Q: What does r2SCAN give for a (01-12)-oriented surface of O12 Ru3 Sr1 in R3c, #161 (O termination above O)?
A: The work function Φ is 6.19 eV.

Task: estimate the r2SCAN result for a (001)-oriented surface of Ir1 Mg6 in Cmcm, #63 (2 Mg termination above Mg).
Answer: work function Φ 3.47 eV

Q: What does r2SCAN give for a (100)-oriented surface of Ag2 Ca1 Sr2 in P4/mbm, #127 (Ca termination above Ag)?
A: The work function Φ is 2.72 eV.

Q: What does r2SCAN give for a (10-10)-oriented surface of B2 Ir3 Sm1 in P6/mmm, #191 (SmIr termination above B)?
A: The work function Φ is 4.53 eV.

Task: estimate the r2SCAN result for a (001)-oriented surface of B3 Co1 Mo1 W2 in Cmcm, #63 (a half-occupied layer of Co termination above WB).
Answer: work function Φ 4.70 eV

Q: What does r2SCAN give for a (100)-oriented surface of Co1 Si1 Ti1 in Pnma, #62 (Co termination above Si)?
A: The work function Φ is 4.87 eV.

Task: estimate the r2SCAN result for a (10-10)-oriented surface of Cu1 Dy1 Si1 in P6_3/mmc, #194 (2 Dy termination above CuSi).
Answer: work function Φ 2.72 eV

Task: estimate the r2SCAN result for a (111)-oriented surface of Cr4 In1 Mn1 S8 in F-43m, #216 (a half-occupied layer of Cr termination above In).
Answer: work function Φ 4.70 eV

Task: estimate the r2SCAN result for a (110)-oriented surface of Pt1 Sn1 Te1 in P2_13, #198 (Pt2SnTe termination above 2 Sn).
Answer: work function Φ 4.46 eV

Q: What does r2SCAN give for a (110)-oriented surface of CrB-type ScSi (Sc termination above Si)?
A: The work function Φ is 2.31 eV.

Q: What does r2SCAN give for a (110)-oriented surface of Cu2 Hg1 S3 Se1 Sn1 in Cm, #8 (S termination above Cu and S)?
A: The work function Φ is 6.15 eV.

Task: estimate the r2SCAN result for a (10-11)-oriented surface of Au1 S2 Ta14 in R-3, #148 (a half-occupied layer of Ta termination above Au).
Answer: work function Φ 4.16 eV

Task: estimate the r2SCAN result for the (100) surface of NbCoRuZn in F-43m (ending in CoRu over NbZn).
Answer: work function Φ 4.29 eV

Task: estimate the r2SCAN result for a (100)-oriented surface of B2 Ir5 Sc2 V1 in P4/mbm, #127 (B termination above Ir).
Answer: work function Φ 5.05 eV

Task: estimate the r2SCAN result for a (102)-oriented surface of ordered LaIn0.5Ga0.5 in P4/mmm, #123 (La2InGa termination above La2InGa).
Answer: work function Φ 3.13 eV

Q: What does r2SCAN give for a (0001)-oriented surface of Au2 Ba1 Pt3 in P6/mmm, #191 (a half-occupied layer of BaAu2 termination above 3 Pt)?
A: The work function Φ is 3.74 eV.

Task: estimate the r2SCAN result for a (10-11)-oriented surface of Al4 Zr5 in P6_3/mcm, #193 (a half-occupied layer of ZrAl termination above Zr).
Answer: work function Φ 3.86 eV

Task: estimate the r2SCAN result for a (10-14)-oriented surface of Au1 Co2 Ge4 in R-3m, #166 (Au termination above Ge).
Answer: work function Φ 4.74 eV

Q: What does r2SCAN give for a (100)-oriented surface of Ca4 O11 Ti4 in P1, #1 (O termination above O and O)?
A: The work function Φ is 2.60 eV.

Q: What does r2SCAN give for a (010)-oriented surface of Ru3 W1 in Pmmn, #59 (2 Ru termination above WRu)?
A: The work function Φ is 4.42 eV.

Task: estimate the r2SCAN result for the (001) surface of GdAu2Si2 in I4/mmm (ending in Si over Gd).
Answer: work function Φ 4.96 eV

Task: estimate the r2SCAN result for a (10-10)-oriented surface of Ga1 Mg1 Nd1 in P-62m, #189 (Nd termination above Ga).
Answer: work function Φ 2.92 eV

Task: estimate the r2SCAN result for the (10-11) surface of HfNbGaC in P-3m1 (ending in half a plane of C over Ga).
Answer: work function Φ 4.23 eV

Q: What does r2SCAN give for a (110)-oriented surface of Ge2 Mg1 Tm2 in P4/mbm, #127 (2 Mg termination above Tm)?
A: The work function Φ is 3.75 eV.

Task: estimate the r2SCAN result for the (101) surface of Fe2MnGa in I4/mmm (ending in half a plane of Fe over Ga).
Answer: work function Φ 4.05 eV

Task: estimate the r2SCAN result for a (021)-oriented surface of Co2 Mn1 in Cmcm, #63 (Mn termination above Co).
Answer: work function Φ 3.85 eV

Q: What does r2SCAN give for the (10-10) surface of Y3PdPt2In3 in P-62m (ending in In over Pt)?
A: The work function Φ is 4.23 eV.

Task: estimate the r2SCAN result for a (010)-oriented surface of Al1 P3 Si1 in Pnma, #62 (a half-occupied layer of P termination above SiP).
Answer: work function Φ 5.15 eV

Task: estimate the r2SCAN result for the (110) surface of Pr5Ni6In11 in Cmmm (ending in half a plane of In over Pr and Ni).
Answer: work function Φ 3.39 eV

Q: What does r2SCAN give for a (100)-oriented surface of Au1 Pt2 Sc3 in P4/mmm, #123 (a half-occupied layer of Pt2Au termination above 3 Sc)?
A: The work function Φ is 4.34 eV.

Task: estimate the r2SCAN result for a (10-10)-oriented surface of Al1 Nd1 Ni1 in P-62m, #189 (Nd termination above Ni).
Answer: work function Φ 2.65 eV

Task: estimate the r2SCAN result for a (001)-oriented surface of Ca2 Ni4 P3 Zn1 in P-4m2, #115 (a half-occupied layer of Ni termination above Ca).
Answer: work function Φ 3.50 eV